Simulation summary

rhombohedral BaTiO<sub>3</sub>, substitutional Ca impurity at the Ba site (Ca<sub>Ba</sub>) by DD-RSH-CAM (remark: a further charge may be stable) -> q<sub>max</sub> (stable charge states) 3 e, lowest stable net charge 0.00 e